First-principles data

compound; symmetry; system; experiment; functional; remark; result
trigonal Mo4Ta3Ti2; P-3m1; -; -; r²SCAN; -; "elastic shear modulus 56 GPa; Young's modulus E 154 GPa"
Sc3SnO; P4/mbm; (201) surface; -; r²SCAN; -; electron work function 3.94 eV
orthorhombic GaZn2AgS4; Pmn2_1; temperature: 300; -; r²SCAN; -; "κ_L along the highest-κ direction at room temperature (r2SCAN, BTE) 4.60 W m-1 K-1; isotopically pure average lattice thermal conductivity at room temperature (r2SCAN, BTE) 4.51 W m-1 K-1; four-phonon scattering fraction for heat-carrying modes at room temperature from the Boltzmann transport equation with r2SCAN 20.0 %; phonon mean free path at 50% cumulative lattice thermal conductivity at room temperature (BTE, r2SCAN) 136.8 nm; phononic thermal conductivity κ_ph parallel to the crystallographic a axis at room temperature from the BTE at the r2SCAN level 4.60 W m-1 K-1; κ_L along b at room temperature (r2SCAN, phonon BTE) 4.29 W m-1 K-1"
monoclinic Sc3YO6; P2_1/m; -; -; HSE; -; theoretical E_g (direct) 4.26 eV
cubic aluminum monophosphide (AlP); F-43m; temperature: 300, grain: 20; thermal conductivity = 90 W/(m K) (zincblende, 298 K), thermal conductivity = 92 W/(m K) (cubic); Boltzmann equation in PET-MAD, on a structure that the potential relaxed and DFT didn't; -; "relative coherence contribution to the lattice thermal conductivity at room temperature (BTE, machine-learned potential) 0.59 %; four-phonon scattering fraction for heat-carrying phonons at room temperature (BTE, MLIP) 9.5 %; Λ_50 at room temperature (phonon BTE, MLIP) 185.1 nm; aa component of the lattice thermal conductivity tensor at room temperature (phonon Boltzmann equation, ML interatomic potential) 112.78 W m-1 K-1; MLIP-BTE κ_l ∥ b at room temperature 112.78 W m-1 K-1; lattice contribution to the c-axis thermal conductivity at room temperature from Boltzmann transport theory with a machine learning potential (MLP) 112.78 W m-1 K-1"
ErNi2P2; I4/mmm; -; -; r²SCAN+rVV10; 4f moments left out; net magnetization 0.00 μB per atom
orthorhombic AgAsO2; Pbca; -; -; r²SCAN; -; "ρ 5.26 g/cm^3; formation energy with respect to competing phases 69 meV atom⁻¹; atomisation energy per atom 3.72 eV/atom"
stannite GaZn2CuSe4; I-42m; temperature: 300, grain: 1; -; HSE; -; "HSE06 BTE lattice thermal conductivity κ_L in the best-conducting direction at room temperature 9.26 W m-1 K-1; direction-averaged LTC in the isotopically pure limit at room temperature (phonon BTE at the HSE06 level) 8.65 W m-1 K-1; four-phonon scattering fraction for heat-carrying phonons at room temperature (BTE, HSE06) 13.0 %; Λ_50 at room temperature (phonon BTE, HSE06) 133.7 nm; 300 K lattice thermal conductivity (LTC) along a from the Peierls–Boltzmann equation using HSE06 8.15 W m-1 K-1; κ_lat along the b axis at room temperature from the phonon Boltzmann equation in HSE06 8.15 W m-1 K-1"
tetragonal Ni6SiAs; P4/mmm; (001)-oriented surface, no spin; -; r²SCAN; -; electron work function 4.34 eV
chalcopyrite zinc germanium diarsenide; I-42d; -; band gap = 1.16 eV (chalcopyrite); r²SCAN; -; theoretical band gap 0.60 eV
Mo2TeSe3; P3m1; -; -; rev-vdW-DF2; -; ΔH_f -0.55 eV/atom
orthorhombic InZnAsSe; Pmn2_1; temperature: 300, mass of: In, mass: 200.0; -; Boltzmann equation in r²SCAN, with In's mass set to 200; -; "κ_l,avg (300 K, BTE, r2SCAN, mass of one element modified) 7.65 W m-1 K-1; lattice thermal conductivity along the most conductive direction at room temperature (BTE, r2SCAN, atomic mass of one element changed) 8.64 W m-1 K-1; lattice thermal conductivity along the least conductive direction at room temperature (BTE, r2SCAN, one element's atomic mass modified) 7.13 W m-1 K-1; ratio of maximum to minimum directional lattice thermal conductivity at room temperature from the Boltzmann transport equation with r2SCAN and an altered atomic mass for one element 1.21; isotopically pure average lattice thermal conductivity at room temperature (r2SCAN, BTE, one element's mass changed) 7.74 W m-1 K-1; average phonon linewidth-to-frequency ratio at room temperature from the r2SCAN Boltzmann transport equation with the mass of one element modified 1.18 %"
C14 HfAl2; P63/mmc; -; -; G0W0@r²SCAN; -; "reduction in band dispersion at E_F by G₀W₀ corrections to r²SCAN 3 %; width of the occupied bands in r²SCAN-based single-shot GW 10.82 eV; G0W0 quasiparticle weight at the Fermi level (r2SCAN starting point) 0.724"
hexagonal Co2La2Br; P-6m2; -; -; r²SCAN; -; "elastic shear modulus 21 GPa; Young's modulus E 55 GPa"
monoclinic Ru2La5; C2/c; -; -; linear response in r²SCAN; -; electron-phonon mass enhancement parameter λ 0.87
orthorhombic Ga8Ag3Tb3; Immm; -; -; isotropic Eliashberg theory in r²SCAN; -; isotropic Migdal–Eliashberg critical temperature 0.0 K
La3ZnGa2; P-3m1; (11-20) surface; -; r²SCAN; -; surface energy 0.84 J m-2
orthorhombic lithium bismuthate (LiBiO3); Pccn; -; optical gap = 1.7 eV (diffuse reflectance); r²SCANh; -; theoretical band gap 1.53 eV
LaTeI; Pnma; wavelength: 193, thickness: 2000, diameter: 50, bias: 3, gap: HSE06, bands: semilocal; -; HSE06, with r²SCAN's spin-orbit correction; -; theoretical photodiode band gap 2.55 eV
orthorhombic BaSbF5; Pbcm; window: 120 400; -; r²SCAN+rVV10; -; "Raman efficiency of the most intense line between 120 and 400 cm⁻¹ 7.1 10⁻⁹ per cm and steradian; total Raman efficiency S_tot in the 120–400 cm⁻¹ window without LO lines 44.5 10⁻⁹ per cm and steradian; integrated intensity of the strongest Raman peak between 120 and 400 cm⁻¹ relative to the whole spectrum 6 %; maximum zone-center phonon frequency without the nonanalytic correction 529 1/cm"
tetragonal Al4Au4Ba; I4/m; (310)-oriented surface; -; r²SCAN; -; electron work function 3.80 eV
orthorhombic Cd3Pt2Ho2; Cmmm; (111)-oriented surface; -; r²SCAN; -; electron work function 3.82 eV
rhombohedral Al2V5C3; R-3m; -; -; r²SCAN; -; "square root of the Fermi-surface average of v_F² 3.24 10⁵ m/s; ω_p (E ∥ a) 4.12 eV; ω_p (E ∥ b) 4.12 eV; ω_p (E ∥ c) 1.28 eV"
triclinic AlInCu2SeS3; P1; -; -; r²SCAN; -; mean atomic volume 20.5 Å^3/atom